Calculated properties

compound; symmetry; functional; remark; highest phonon wavenumber at q = 0 (without LO–TO splitting) [cm⁻¹]
ZnAl2TeSe3; P1; r2SCAN+rVV10; without LO-TO splitting; 371
MgO6Ru2; P321; r²SCAN; without LO-TO splitting; 722